Relaxed structures from a DFT study of interstitial H at the Al core of the 30° Shockley partial in AlAs (F-43m)

They can include metastable forms and reference structures, such as a clean host or a free molecule. Learned potentials proposed many of the starting structures, and made any amorphous part.

The defect in the perfect supercell (Al288As288H, net moment 1 μB), relaxed in r2SCAN:
577
Lattice="20.8685 -19.675 0 20.8685 19.675 0 0 0 16.0646" pbc="T T T"
Al 23.194 -16.395 -0.001
As 23.19 -13.937 0
Al 18.55 -13.121 -0.001
Al 25.508 -13.118 0.001
As 18.549 -10.66 -0.001
As 25.502 -10.662 0.001
Al 13.915 -9.841 -0.001
Al 20.869 -9.838 0
Al 27.818 -9.838 0.004
As 13.915 -7.38 -0.001
As 20.867 -7.378 0
As 27.812 -7.387 0.009
Al 9.279 -6.56 -0.001
Al 16.233 -6.558 0
Al 23.186 -6.56 0.001
As 9.282 -4.099 -0.001
As 16.234 -4.098 0
As 23.187 -4.1 -0.001
Al 4.647 -3.278 -0.001
Al 11.599 -3.278 0
Al 18.552 -3.277 0
As 4.647 -0.818 -0.001
As 11.6 -0.817 0
As 18.553 -0.817 0
Al 6.964 0.002 0
Al 13.918 0.004 0.001
Al 20.873 0.002 -0.001
As 6.963 2.462 0
As 13.918 2.465 0.002
As 20.872 2.461 0.001
Al 9.281 3.284 0.001
Al 16.236 3.286 0.002
Al 23.192 3.279 -0.001
As 9.281 5.744 0.001
As 16.234 5.746 0.004
As 23.191 5.739 0.001
Al 11.598 6.571 0.003
Al 18.554 6.564 0.004
Al 25.51 6.557 -0.001
As 11.599 9.032 0.002
As 18.554 9.023 0.006
As 25.51 9.017 0
Al 13.926 9.836 0.009
Al 20.872 9.842 0.003
Al 27.829 9.834 -0.001
As 20.874 12.301 0.002
As 27.83 12.294 -0.001
Al 16.259 13.12 0.007
Al 23.192 13.118 0
As 23.198 15.577 -0.001
As 13.967 12.284 0.051
Al 31.339 -0.061 1.947
Al 19.715 -16.395 2.006
As 19.712 -13.936 2.007
As 26.671 -13.935 2.009
Al 15.074 -13.123 2.005
Al 22.031 -13.116 2.008
As 15.073 -10.661 2.006
As 22.027 -10.658 2.009
As 28.988 -10.654 2.009
Al 10.438 -9.842 2.006
Al 17.392 -9.839 2.007
Al 24.346 -9.838 2.009
Al 31.306 -9.826 2.013
As 10.438 -7.381 2.007
As 17.391 -7.378 2.008
As 24.339 -7.379 2.012
As 31.31 -7.369 2.005
Al 12.756 -6.559 2.007
Al 19.709 -6.558 2.008
Al 26.659 -6.564 2.009
Al 33.641 -6.557 2.026
As 5.806 -4.099 2.007
As 12.758 -4.098 2.007
As 19.71 -4.097 2.008
As 26.657 -4.103 2.009
Al 8.123 -3.279 2.007
Al 15.075 -3.277 2.008
Al 22.029 -3.279 2.007
Al 28.973 -3.276 2.008
Al 35.971 -3.27 2.012
As 1.17 -0.818 2.007
As 8.123 -0.819 2.007
As 15.076 -0.817 2.008
As 22.03 -0.819 2.007
As 28.993 -0.819 2.001
As 35.951 -0.814 1.997
Al 3.487 0.001 2.007
Al 10.44 0.003 2.008
Al 17.395 0.004 2.009
Al 24.351 -0.002 2.005
Al 38.266 0.001 2.002
As 31.315 2.421 1.99
As 3.486 2.461 2.007
As 10.44 2.463 2.009
As 17.394 2.464 2.01
As 24.35 2.459 2.006
As 38.266 2.461 2.005
Al 5.804 3.281 2.009
Al 12.758 3.285 2.01
Al 19.713 3.283 2.01
Al 26.67 3.275 2.002
Al 33.624 3.262 1.997
As 12.758 5.745 2.011
As 19.712 5.742 2.012
As 26.669 5.736 2.006
As 33.625 5.727 2.003
Al 28.989 6.55 2.004
Al 8.12 6.563 2.01
Al 15.078 6.562 2.017
Al 22.031 6.561 2.009
As 15.078 9.018 2.023
As 22.032 9.02 2.011
As 28.989 9.012 2.006
Al 17.395 9.844 2.016
Al 24.35 9.838 2.009
As 17.407 12.303 2.023
As 24.352 12.297 2.009
Al 19.721 13.12 2.016
Al 26.67 13.116 2.007
As 19.722 15.579 2.006
Al 22.039 16.398 2.007
As 33.676 -4.1 2.061
As 20.875 -17.214 4.014
Al 23.193 -16.395 4.015
As 16.235 -13.938 4.014
As 23.192 -13.935 4.016
Al 18.553 -13.117 4.015
Al 25.51 -13.114 4.016
As 11.597 -10.663 4.013
As 18.551 -10.657 4.016
As 25.509 -10.655 4.016
Al 13.915 -9.84 4.014
Al 20.869 -9.837 4.017
Al 27.829 -9.834 4.017
As 13.915 -7.379 4.015
As 20.866 -7.378 4.017
As 27.827 -7.375 4.016
Al 9.279 -6.56 4.015
Al 16.233 -6.558 4.015
Al 23.184 -6.558 4.018
Al 30.151 -6.562 4.011
As 9.282 -4.1 4.015
As 16.233 -4.097 4.016
As 23.184 -4.098 4.017
As 30.15 -4.099 4.006
As 37.122 -4.101 4.018
Al 4.646 -3.279 4.015
Al 11.599 -3.278 4.016
Al 18.552 -3.276 4.016
Al 25.503 -3.281 4.014
Al 32.47 -3.275 4.019
As 4.647 -0.819 4.015
As 11.6 -0.818 4.016
As 18.552 -0.816 4.017
As 25.51 -0.82 4.012
As 32.466 -0.817 4.003
As 39.427 -0.819 4.012
Al 0.007 0.001 4.014
Al 6.964 0.001 4.016
Al 13.917 0.004 4.017
Al 20.872 0.003 4.016
Al 27.832 -0.003 4.007
Al 34.788 -0.009 4.007
As 6.963 2.461 4.016
As 13.917 2.464 4.018
As 20.871 2.462 4.017
As 27.829 2.457 4.01
As 34.786 2.455 4.01
Al 9.281 3.283 4.018
Al 16.236 3.283 4.021
Al 23.191 3.28 4.014
Al 30.154 3.257 3.998
Al 37.104 3.276 4.012
As 9.28 5.742 4.018
As 16.236 5.741 4.026
As 23.19 5.74 4.017
As 30.151 5.724 4.007
Al 11.598 6.564 4.02
Al 18.554 6.563 4.022
Al 25.509 6.557 4.014
Al 32.466 6.55 4.011
As 11.599 9.022 4.02
As 18.554 9.022 4.024
As 25.51 9.017 4.016
Al 13.92 9.838 4.035
Al 20.873 9.84 4.021
Al 27.828 9.834 4.014
As 13.918 12.29 4.049
As 20.879 12.299 4.024
As 27.83 12.294 4.015
Al 16.233 13.114 4.029
Al 23.196 13.118 4.019
As 23.198 15.577 4.015
Al 18.566 16.396 4.017
Al 19.715 -16.395 6.022
As 19.714 -13.935 6.023
As 26.67 -13.934 6.024
Al 15.076 -13.118 6.021
Al 22.032 -13.115 6.024
As 15.074 -10.657 6.023
As 22.03 -10.656 6.024
As 28.988 -10.654 6.026
Al 10.438 -9.841 6.021
Al 17.392 -9.837 6.023
Al 24.35 -9.835 6.024
As 10.439 -7.38 6.022
As 17.39 -7.377 6.024
As 24.348 -7.376 6.024
As 31.308 -7.374 6.025
Al 12.756 -6.558 6.023
Al 19.708 -6.556 6.024
Al 26.669 -6.558 6.024
As 5.807 -4.101 6.022
As 12.758 -4.098 6.023
As 19.709 -4.096 6.024
As 26.668 -4.098 6.019
As 33.632 -4.102 6.017
Al 8.124 -3.279 6.023
Al 15.075 -3.276 6.024
Al 22.028 -3.277 6.024
Al 28.989 -3.281 6.014
Al 35.95 -3.281 6.019
As 1.169 -0.818 6.022
As 8.124 -0.819 6.024
As 15.076 -0.816 6.025
As 22.03 -0.817 6.023
As 28.989 -0.82 6.016
As 35.948 -0.82 6.018
Al 3.486 0.001 6.023
Al 10.441 0.003 6.024
Al 17.394 0.005 6.026
Al 24.35 0 6.019
Al 31.308 -0.001 6.01
Al 38.266 -0.001 6.02
As 3.485 2.461 6.023
As 10.44 2.462 6.025
As 17.394 2.466 6.03
As 24.35 2.46 6.021
As 31.308 2.459 6.016
As 38.265 2.459 6.021
Al 5.803 3.282 6.024
Al 12.758 3.284 6.027
Al 19.713 3.284 6.027
Al 26.67 3.278 6.018
Al 33.627 3.275 6.017
As 12.757 5.743 6.029
As 19.712 5.743 6.03
As 26.67 5.737 6.021
As 33.626 5.736 6.02
Al 8.12 6.563 6.026
Al 15.077 6.562 6.036
Al 22.032 6.56 6.027
Al 28.989 6.552 6.015
As 15.077 9.019 6.043
As 22.032 9.019 6.029
As 28.989 9.013 6.019
Al 10.44 9.842 6.029
Al 17.394 9.841 6.035
Al 24.351 9.837 6.026
As 17.397 12.3 6.037
As 24.353 12.296 6.027
Al 19.715 13.118 6.032
Al 26.671 13.114 6.025
As 19.725 15.577 6.024
Al 22.04 16.397 6.024
Al 33.631 -6.563 6.053
As 20.876 -17.214 8.03
Al 23.194 -16.394 8.031
As 16.236 -13.936 8.029
As 23.192 -13.934 8.031
Al 18.554 -13.116 8.03
Al 25.511 -13.113 8.033
As 11.598 -10.657 8.03
As 18.552 -10.656 8.031
As 25.51 -10.654 8.033
Al 13.916 -9.837 8.03
Al 20.871 -9.836 8.031
Al 27.829 -9.833 8.034
As 13.915 -7.377 8.031
As 20.868 -7.376 8.031
As 27.829 -7.374 8.033
Al 9.281 -6.56 8.031
Al 16.233 -6.556 8.032
Al 23.186 -6.556 8.03
Al 30.151 -6.556 8.032
As 9.282 -4.1 8.031
As 16.233 -4.096 8.032
As 23.189 -4.097 8.03
As 30.147 -4.096 8.023
As 37.111 -4.098 8.027
Al 4.65 -3.279 8.03
Al 11.599 -3.278 8.032
Al 18.551 -3.276 8.032
Al 25.509 -3.278 8.027
Al 32.469 -3.28 8.011
As 4.647 -0.819 8.03
As 11.6 -0.817 8.033
As 18.553 -0.816 8.033
As 25.508 -0.818 8.027
As 32.466 -0.817 8.019
As 39.428 -0.818 8.028
Al 0.009 0.001 8.03
Al 6.964 0.002 8.031
Al 13.918 0.004 8.033
Al 20.873 0.003 8.032
Al 27.828 -0.001 8.024
Al 34.786 -0.001 8.024
As 6.963 2.462 8.032
As 13.918 2.465 8.035
As 20.873 2.463 8.034
As 27.828 2.459 8.026
As 34.787 2.46 8.026
Al 9.281 3.284 8.033
Al 16.235 3.289 8.039
Al 23.192 3.28 8.031
Al 30.145 3.283 8.02
Al 37.105 3.279 8.028
As 9.28 5.743 8.034
As 16.232 5.75 8.048
As 23.192 5.739 8.033
As 30.147 5.742 8.026
Al 11.598 6.567 8.036
Al 18.553 6.565 8.04
Al 25.511 6.557 8.031
Al 32.467 6.557 8.027
As 11.598 9.025 8.039
As 18.552 9.024 8.044
As 25.512 9.017 8.032
Al 20.871 9.84 8.038
Al 27.831 9.831 8.031
As 20.87 12.299 8.042
As 27.832 12.292 8.032
Al 16.232 13.115 8.048
Al 23.19 13.117 8.036
As 23.203 15.576 8.029
Al 18.56 16.397 8.029
Al 13.918 9.848 8.052
As 13.912 12.306 8.074
Al 19.716 -16.394 10.038
As 19.714 -13.934 10.038
As 26.671 -13.933 10.041
Al 15.076 -13.115 10.037
Al 22.033 -13.114 10.039
As 15.075 -10.655 10.038
As 22.03 -10.655 10.04
As 28.987 -10.652 10.043
Al 10.439 -9.841 10.039
Al 17.393 -9.835 10.039
Al 24.349 -9.835 10.04
Al 31.306 -9.827 10.047
As 10.439 -7.38 10.04
As 17.392 -7.376 10.039
As 24.343 -7.376 10.037
As 31.312 -7.369 10.037
Al 12.757 -6.558 10.04
Al 19.711 -6.556 10.04
Al 26.661 -6.556 10.037
As 5.807 -4.1 10.039
As 12.758 -4.098 10.04
As 19.71 -4.096 10.039
As 26.667 -4.096 10.035
As 33.634 -4.101 10
Al 8.124 -3.279 10.039
Al 15.075 -3.276 10.041
Al 22.028 -3.277 10.037
Al 28.987 -3.278 10.032
Al 35.95 -3.275 10.034
As 1.171 -0.817 10.037
As 8.124 -0.819 10.039
As 15.076 -0.816 10.041
As 22.031 -0.817 10.039
As 28.987 -0.816 10.03
As 35.95 -0.815 10.031
Al 3.488 0.002 10.038
Al 10.441 0.004 10.04
Al 17.395 0.004 10.042
Al 24.351 0 10.038
Al 31.301 0.017 10.019
Al 38.269 0.001 10.037
As 3.486 2.462 10.039
As 10.441 2.464 10.041
As 17.395 2.464 10.044
As 24.351 2.46 10.039
As 31.305 2.473 10.027
As 38.267 2.462 10.036
Al 5.804 3.283 10.04
Al 12.759 3.286 10.043
Al 19.714 3.283 10.043
Al 26.671 3.278 10.036
Al 33.628 3.28 10.033
As 12.758 5.746 10.044
As 19.714 5.742 10.045
As 26.67 5.738 10.039
As 33.627 5.741 10.036
Al 8.12 6.564 10.042
Al 22.033 6.56 10.042
Al 28.99 6.551 10.04
As 22.034 9.019 10.044
As 28.99 9.013 10.041
Al 24.352 9.837 10.041
As 24.354 12.296 10.041
Al 26.672 13.115 10.039
As 19.731 15.578 10.03
Al 22.045 16.398 10.035
Al 33.644 -6.567 10.119
Al 15.071 6.581 10.056
As 15.064 9.044 10.072
Al 17.386 9.849 10.052
As 17.378 12.307 10.066
Al 19.702 13.118 10.051
As 20.878 -17.211 12.046
Al 23.195 -16.393 12.047
As 16.236 -13.933 12.045
As 23.192 -13.934 12.048
Al 18.555 -13.114 12.046
Al 25.51 -13.113 12.048
As 11.598 -10.661 12.047
As 18.552 -10.655 12.047
As 25.508 -10.654 12.049
Al 13.916 -9.84 12.047
Al 20.871 -9.835 12.048
Al 27.827 -9.832 12.05
As 13.915 -7.379 12.048
As 20.868 -7.376 12.047
As 27.814 -7.372 12.044
Al 9.28 -6.56 12.048
Al 16.234 -6.557 12.048
Al 23.187 -6.557 12.048
Al 30.133 -6.556 12.03
As 9.282 -4.099 12.048
As 16.234 -4.097 12.048
As 23.184 -4.098 12.044
As 30.152 -4.091 12.037
As 37.142 -4.1 12.021
Al 4.647 -3.279 12.047
Al 11.599 -3.277 12.048
Al 18.553 -3.277 12.048
Al 25.502 -3.28 12.042
Al 32.459 -3.23 11.963
As 4.647 -0.819 12.046
As 11.6 -0.817 12.049
As 18.554 -0.817 12.049
As 25.511 -0.82 12.044
As 32.459 -0.78 12.024
As 39.433 -0.815 12.043
Al 0.012 0.004 12.044
Al 6.965 0.002 12.047
Al 13.918 0.005 12.049
Al 20.873 0.002 12.048
Al 27.832 0 12.043
Al 34.79 0.003 12.039
As 6.964 2.462 12.048
As 20.873 2.462 12.05
As 27.829 2.459 12.044
As 34.788 2.465 12.041
Al 9.281 3.285 12.049
Al 23.193 3.28 12.048
Al 37.107 3.282 12.043
As 23.192 5.739 12.05
As 30.15 5.727 12.049
Al 25.511 6.557 12.048
Al 32.467 6.551 12.047
As 25.511 9.017 12.049
Al 27.83 9.834 12.048
As 27.831 12.295 12.048
Al 23.194 13.118 12.048
As 23.199 15.578 12.046
Al 18.579 16.399 12.035
As 13.918 2.465 12.051
Al 16.236 3.286 12.052
Al 30.153 3.262 12.051
As 9.281 5.745 12.05
As 16.236 5.746 12.055
Al 11.6 6.57 12.052
Al 18.555 6.566 12.053
As 11.604 9.028 12.051
As 18.553 9.024 12.055
Al 20.872 9.84 12.052
Al 13.903 9.919 12.079
As 20.877 12.299 12.05
Al 16.168 13.11 12.072
As 13.829 12.376 12.212
As 33.726 -3.961 13.886
As 31.244 -7.393 14.035
As 26.656 -4.102 14.046
Al 28.971 -3.272 14.037
Al 36.026 -3.228 14.019
As 28.993 -0.815 14.046
Al 19.722 -16.388 14.054
As 19.716 -13.93 14.055
As 26.668 -13.937 14.057
Al 15.075 -13.122 14.055
Al 22.034 -13.113 14.056
As 15.074 -10.66 14.055
As 22.029 -10.655 14.056
As 28.98 -10.658 14.06
Al 10.438 -9.842 14.055
Al 17.392 -9.839 14.056
Al 24.348 -9.836 14.057
As 10.439 -7.38 14.056
As 17.391 -7.378 14.056
As 24.344 -7.377 14.056
Al 12.757 -6.559 14.056
Al 19.71 -6.558 14.056
Al 26.665 -6.563 14.063
As 5.806 -4.099 14.055
As 12.758 -4.098 14.056
As 19.71 -4.098 14.056
Al 8.123 -3.278 14.056
Al 15.076 -3.277 14.056
Al 22.03 -3.279 14.055
As 1.17 -0.817 14.053
As 8.123 -0.818 14.056
As 15.076 -0.816 14.057
As 22.031 -0.819 14.055
As 35.969 -0.779 14.051
Al 31.337 -0.053 14.095
Al 3.487 0.001 14.055
Al 10.441 0.004 14.057
Al 17.395 0.004 14.057
Al 24.352 -0.002 14.053
Al 38.283 0.02 14.052
As 31.313 2.428 14.058
As 3.485 2.46 14.055
As 10.44 2.464 14.057
As 17.395 2.464 14.059
As 24.351 2.459 14.055
As 38.274 2.475 14.052
Al 5.803 3.28 14.056
Al 12.758 3.287 14.059
Al 19.714 3.283 14.058
Al 26.671 3.275 14.054
Al 33.624 3.264 14.056
As 12.758 5.747 14.06
As 19.713 5.742 14.06
As 26.67 5.736 14.055
As 33.625 5.73 14.054
Al 8.116 6.56 14.058
Al 15.076 6.57 14.06
Al 22.032 6.561 14.058
Al 28.989 6.55 14.055
As 15.075 9.029 14.058
As 22.032 9.02 14.059
As 28.989 9.012 14.056
Al 10.431 9.835 14.053
Al 17.392 9.848 14.065
Al 24.351 9.838 14.057
As 17.399 12.306 14.053
As 24.353 12.297 14.057
Al 19.714 13.12 14.056
Al 26.671 13.116 14.056
As 19.724 15.58 14.053
Al 22.04 16.398 14.055
Al 33.433 -6.348 14.393
H 32.587 -5.573 15.85
Al 32.5 -3.774 16.003
As 32.475 -1.015 16.047
As 20.877 -17.213 16.063
As 16.231 -13.946 16.062
As 11.597 -10.663 16.063
Al 30.135 -6.556 16.057
As 30.073 -4.1 16.051
As 37.114 -4.09 16.054
Al 25.508 -3.282 16.061
As 25.509 -0.822 16.061
As 39.432 -0.815 16.061
Al 34.734 -0.051 16.057
Al 0.012 0.002 16.063
Al 27.831 -0.009 16.057
As 34.779 2.429 16.059
As 27.83 2.454 16.06
Al 30.154 3.261 16.059
Al 37.096 3.264 16.061
As 30.149 5.727 16.061
Al 32.466 6.549 16.062
Al 18.563 16.4 16.061
